Calculated properties

[rev-vdW-DF2] α-cristobalite SiO2(101) with 4.9 single silanols per nm², band of the O-H stretch of weakly hydrogen-bonded OH bonded to Hf and Si (one mode per cell) at the reacting site after the step O-HfCl3* + N2H4 → O-HfCl2(NHNH2)* + HCl (earlier: HfCl4 binds at O-H and loses Cl as HCl), 1.6 nm² cell (remark: the product may have lower forms): mean length of the bonds involved in the stretch = 0.984 Å
[HSE06 ΔSCF] Si0.75Ge0.25(001)/SiO2 heterostructure with the Si0.75Ge0.25 epitaxially strained to Si, Si atom (bonded to 3 O at 1.58 to 1.63 Å and 1 F at 1.59 Å; bonded to the added F; 4.4 Å into the amorphous SiO2 from the interface) at an O vacancy with added F (charge -1; 3.8 Å into the amorphous SiO2 from the interface) in a stack (remark: atoms' shifts narrowly missed their lab check; one small model of the interface; the alloy is an ordered stand-in; the frozen core made Si's shifts 12% too large in test molecules; includes this model's interface dipole): Si 2p CLS vs. the mean BE in the defect-free Si0.75Ge0.25 interior = 3.89 eV
[ωB97M-V//ωB97X-D3(BJ)] gas-phase dissociative electron attachment e⁻ + MoCpH2 → MoCpH + H⁻ (remark: not checked against measurements; a ground state's spin is unsure): 0 K thermochemical threshold energy = 2.05 eV
[r²SCAN ΔSCF] beta-silicon nitride, Si(N)-O(N), charge -2, on the N site with 3 Si at 1.73 to 1.74 Å, atom: O with 2 Si at 1.63 to 1.64 Å, part of the defect (remark: such values missed their lab check): O 1s XPS chemical shift vs. O on the N site (q = +1) = -4.49 eV, initial-state term of ΔEB(O 1s) (reference: O on the N site, defect charge +1) = -4.46 eV, final-state relaxation contribution to the O 1s BE shift (reference: O on the N sublattice at charge +1) = -0.03 eV
[r²SCAN+rVV10 on rev-vdW-DF2 geometries] bare Cu(100), ordered monolayer of the carboxylic acid C9H18O2 (R-COOH → RCOO* + ½ H2, R = octyl), 5.26 molecules per nm², 2 per cell (remark: this kind of calculation missed its lab check; such changes were mostly too negative): work function change upon coating = -0.84 eV
[HSE06+rVV10 on r²SCAN+rVV10 geometries] one V atom on a freestanding ML h-BN membrane with a tetra-vacancy (B site and its three nearest-neighbour sites empty), initial adsorption site, periodic layer of 68 atoms per supercell: HOMO energy relative to the vacuum level on the atom's side = -3.98 eV, energy of the lowest unoccupied state referenced to the atom-side vacuum level = -2.32 eV
[r²SCAN-D4//PBE0-D3(BJ)] the gas-phase reaction Ta(OMe)5 + H2 → TaH(OMe)4 + MeOH (remark: not checked against measurements): reaction enthalpy ΔHr at T = 298 K = 126.5 kJ mol⁻¹
[binary-encounter-Bethe (BEB) theory on Hartree-Fock orbitals with an ωB97M-V threshold] gaseous AlF3(OMe2), name: (dimethyl ether)trifluoroaluminium (remark: not checked against measurements): Maxwell-averaged electron ionisation rate coefficient ⟨σv⟩ at Te = 2 eV = 3.5e-17 m³/s, Maxwell-averaged electron ionisation rate coefficient ⟨σv⟩ at Te = 3 eV = 5.4e-16 m³/s, Maxwell-averaged electron ionisation rate coefficient ⟨σv⟩ at Te = 5 eV = 6e-15 m³/s, Maxwell-averaged electron ionisation rate coefficient ⟨σv⟩ at Te = 10 eV = 4.8e-14 m³/s
[HSE06 (partly with r²SCAN force constants) + T-matrix and Boltzmann transport] beta-gallium(III) oxide (space group C2/m), Fe(i), isotropic average, defect density 1e20 cm-3, +1 charge state, 3 unpaired spins, electron-phonon scattering not included (remark: the same calculation in r2SCAN missed its lab check on dopants that give free carriers; the defect's scattering is probably a little low; leaves out scattering by the defect's spin or reorientation; rough, as an atom is too loosely held to be harmonic): κL (300 K, massless defect, IFC perturbation only) = 13.3 W/m·K
[r²SCAN] ditantalum silicide (space group I4/mcm), V(Si) (remark: not checked against measurements): migration volume along c = 2.7 Å³, ν* (Vineyard), ∥ c = 3.0 THz, magnitude of the imaginary frequency at the saddle point along c = 5.7 THz
[r²SCAN+rVV10] a shorted capacitor of polar (Pca21) Hf0.5Zr0.5O2 (001) between Ir(110) electrodes, 8 cation planes thick, ordered alloy, fcc Ir strained to fit the film, abrupt single-domain model, polarization counted from cubic fluorite (remark: this method missed its lab check; includes any change in the interface's bonding): switching-induced shift of the electron injection barrier (P away from minus toward the electrode) = -0.09 eV, thick-film-scaled ΔΦB for electrons (P away from electrode − P toward electrode) = -0.08 eV, effective electrode screening length (λ_eff) = -0.007 Å
[transition-state theory with Eckart tunneling on ωB97M-V//ωB97X-D3(BJ)] the gas-phase reaction Hf(CH3)2Cp2 + Si(OH)(CH3)(OSiH3)2 → Hf(OSi(CH3)(OSiH3)2)(CH3)2Cp + CpH, second reactant: a molecular model of a silanol beside a methyl; surface modeled: a low-k organosilicate (remark: not checked against measurements; part of the path wasn't followed, so the barrier may be higher): common logarithm of the limiting high-pressure reaction probability per collision at 100 °C = -15.2, common logarithm of the limiting high-pressure reaction probability per collision at 200 °C = -13.7, common logarithm of the limiting high-pressure reaction probability per collision at 300 °C = -12.7, common logarithm of the limiting high-pressure reaction probability per collision at 400 °C = -11.9